Crystal; Space group; Case; Method; Remark; Result
tetragonal AsCa2Li2Sb; P4mm; -; DFT (PBE); without LO-TO splitting; maximum zone-center phonon frequency (no LO-TO splitting) 347 1/cm
S3Se4Sn2TeZr2; -; isolated sheet; rSCAN; doubtful; CBM depth below vacuum 5.86 eV
trigonal Al5InP6; P31m; -; DFT (PBEsol); -; "hole conductivity effective mass (directional harmonic mean) 0.395 m₀; Voigt–Reuss–Hill shear modulus 41.74 GPa; VRH-averaged elastic modulus E 107.3 GPa; C11 144.4 GPa; C12 58.90 GPa"
VNi3Si4; Pm; -; MACE-MPA-0 (machine-learned potential); -; bulk modulus B 143 GPa
cubic F6FeK3; Fm-3m; -; DFT-LDA; -; largest local magnetic moment (spin contribution) 4.279 μ_B
orthorhombic NiPt5Si3; Amm2; (001) plane strained biaxially by -2%; DFT (PBEsol); -; "distance from silicon to the furthest atom in its first coordination sphere 2.721 angstrom; strain component in the direction normal to (001) 3.303 %"
monoclinic AlAsGaP; Cm; uniaxial strain ε = -1.5% along [100]; DFT (r2SCAN); -; "distance from gallium to the furthest atom in its first coordination sphere 2.451 angstrom; ⟨ε_⊥⟩ 0.358 %"
triclinic MgS3Sn; P1; -; DFT (PBEsol); doubtful: it relaxed to a cell whose proportions differ from the given one's by over 8%; volume per atom 21.7 Å^3/atom
orthorhombic O4VW; Cmmm; -; DFT (r2SCAN); -; "N(E_F) 0.271 states/eV per atom; spin polarization around the Fermi energy 70.87 %; largest local magnetic moment (spin contribution) 1.761 μ_B"
trigonal AlCuRh; P3m1; -; MACE-MPA-0 (machine-learned potential); -; bulk modulus B 137 GPa
Mo2SiGe3; Pm; at 10 GPa; CHGNet 0.3.0 (machine-learned potential); -; volume per atom 14.7 Å^3/atom
KNaVNbO6; Pmmm; -; DFT (PBE); -; theoretical band-gap energy 0.53 eV
orthorhombic GeSi3Ta4; Pmmm; -; DFT (PBEsol); -; heat of formation -0.25 eV per atom
orthorhombic titanium orthosilicate (TiSiO4); Cmmm; keeping the SnSiO4 lattice; MACE-MPA-0 (machine-learned potential); -; "Voigt–Reuss–Hill shear modulus 108.2 GPa; VRH-averaged elastic modulus E 259.7 GPa; Voigt-Reuss-Hill Poisson ratio ν_VRH 0.200; isotropic aggregate V_P 8.724 km/s; S-wave velocity of the polycrystalline material 5.342 km/s; θ_D from elastic constants 809.2 K"
InAlO3; P63/mmc; at 3 GPa; rSCAN; -; hole conductivity effective mass (directional harmonic mean) 1.487 m₀
HfNbCN; P4/mmm; -; DFT (PBEsol); without LO-TO splitting; maximum zone-center phonon frequency (no LO-TO splitting) 600 1/cm
tetragonal zirconium silicon telluride (ZrSiTe); P4/nmm; -; MACE-MPA-0 (machine-learned potential); -; "Voigt–Reuss–Hill shear modulus 18.87 GPa; VRH-averaged elastic modulus E 48.83 GPa; C11 141.9 GPa; C12 37.78 GPa; C13 12.23 GPa; C33 34.62 GPa"
PbCaTi2O6; R3m; -; DFT (PBEsol); -; volume per atom 11.9 Å^3/atom
monoclinic AlGa3In2N6; Cm; uniaxial strain ε = +1.5% along [100]; DFT (PBE); -; "cell parameter a 5.839 angstrom; unit-cell parameter b 9.923 angstrom; c lattice constant 5.391 angstrom; calculated density 5.846 g/cm^3; mean nearest-neighbour (NN) spacing 1.971 angstrom; smallest first-neighbour distance of gallium 1.934 angstrom"
MoReS4; -; sheet; DFT-LDA; -; vacuum work function 4.72 eV
hexagonal CrN2Nb; P-6m2; keeping the NbVN2 lattice; DFT (PBE); doubtful; spin polarization around the Fermi energy 74.78 %
trigonal FeNiPt; P3m1; (0001) plane strained biaxially by -1%; WC; -; net spin moment 1.23 Bohr magnetons per atom
YSc2In2N5; Imm2; -; DFT (r2SCAN); doubtful: it includes the strain energy of another functional's geometry; heat of formation -1.22 eV per atom
orthorhombic Cd2Te3Zn; Cmc2_1; (010) plane strained biaxially by -1%; DFT (PBEsol); -; "distance from zinc to the furthest atom in its first coordination sphere 2.647 angstrom; strain component in the direction normal to (010) 0.959 %"